pre-reaction complex of the gas-phase protolysis TiBr4 + CH3CH2OH → Ti(CH3CH2O)Br3 + HBr, total electron spin 0
functional: r2SCAN-D4//ωB97X-D3(BJ)
remark: not checked against measurements
enthalpy at 298 K relative to the separated reactants: -46.4 kJ/mol